Calculated properties

crystal & system & theory & remark & result \\
\hline
amorphous InGaZnO$_4$ cooled from the melt at 270 K/ps & O atom (bonded to 2 Ga and 1 Zn at 1.80 to 2.06 Å), quenched sample no. 7, free of defects & r2SCAN meta-GGA & such values missed their lab check; a learned potential made the glass & quadrupole coupling C_Q of ¹⁷O 5.74 MHz; field-gradient asymmetry η 0.48 \\
amorphous multicomponent oxide with In, Ga and Zn cations in a mole ratio of 1:1:2 & O atom (bonded to 1 In, 1 Ga and 2 Zn; 3.70 Å from the defect) at interstitial H (charge +1; as a hydroxyl; nearest metals Ga at 2.4 Å, Zn at 2.6 Å, Zn at 2.8 Å, Ga at 2.8 Å and In at 3.0 Å) & HSE06 on r2SCAN geometries & such values missed their lab check; a learned potential made the glass & quadrupole coupling C_Q of ¹⁷O 4.44 MHz \\
amorphous In-Ga-Zn oxide (In:Ga:Zn = 3:2:1) & O atom (bonded to 2 In, 1 Ga and 1 Zn at 2.01 to 2.15 Å), defect-free, quenched sample 1 & HSE06 on r2SCAN geometries & such values missed their lab check; a learned potential made the glass & quadrupole coupling C_Q of ¹⁷O 1.98 MHz \\
amorphous multicomponent oxide with In, Ga and Zn cations in a mole ratio of 4:2:3 & O atom (bonded to 2 In, 1 Ga and 1 Zn; to 1 In, 1 Ga and 1 Zn without the defect; 2.85 Å from the defect) at interstitial H (charge -1; as H on metal; nearest metals In at 1.8 Å, Ga at 2.3 Å, Ga at 2.7 Å, Zn at 2.8 Å and Zn at 3.0 Å) & LAK on r2SCAN geometries & such values missed their lab check; a learned potential made the glass; usually not the lowest form at this charge & quadrupole coupling C_Q of ¹⁷O -2.67 MHz \\
amorphous In-Ga-Zn oxide (In:Ga:Zn = 2:1:3) & O atom (bonded to 1 In, 1 Ga and 2 Zn; to 3 Zn without the defect; 2.38 Å from the defect) at interstitial H (charge -1; as H on metal; nearest metals Zn at 1.6 Å, Zn at 1.9 Å, Zn at 2.8 Å, Zn at 3.0 Å and In at 3.1 Å) & r2SCAN meta-GGA & such values missed their lab check; a learned potential made the glass; the structure isn't a minimum in HSE06; usually not the lowest form at this charge & quadrupole coupling C_Q of ¹⁷O -2.96 MHz; field-gradient asymmetry η 0.37 \\
amorphous multicomponent oxide with In, Ga and Zn cations in a mole ratio of 1:3:6 & O atom (bonded to 2 Ga and 1 Zn; 2.82 Å from the defect) at an O vacancy holding one H (charge -1; as H on metal; the missing O was bonded to 1 Ga and 3 Zn; nearest metals Ga at 1.7 Å, Zn at 2.0 Å, Zn at 2.7 Å, Zn at 3.1 Å and Zn at 3.2 Å) & r2SCAN meta-GGA & such values missed their lab check; a learned potential made the glass; it may ionize in a larger cell; metals trap two of the electrons, and in HSE06 such forms are almost never as stable as charge +1 & quadrupole coupling C_Q of ¹⁷O 5.77 MHz; field-gradient asymmetry η 0.47 \\
amorphous In-Ga oxide (In:Ga = 3:1) & O atom (bonded to 3 In and 1 Ga at 1.98 to 2.26 Å), defect-free, quenched sample 4 & HSE06 on r2SCAN geometries & such values missed their lab check; a learned potential made the glass & quadrupole coupling C_Q of ¹⁷O 2.19 MHz \\
a-InGaO (In:Ga = 1:5) & O atom (bonded to 3 Ga; 1.59 Å from the defect) at an O vacancy (charge +2; the missing O was bonded to 3 Ga; nearest metals Ga at 2.0 Å, Ga at 2.1 Å, Ga at 2.5 Å, In at 3.0 Å and Ga at 3.3 Å) & r2SCAN meta-GGA & such values missed their lab check; a learned potential made the glass & quadrupole coupling C_Q of ¹⁷O 6.32 MHz; field-gradient asymmetry η 0.59 \\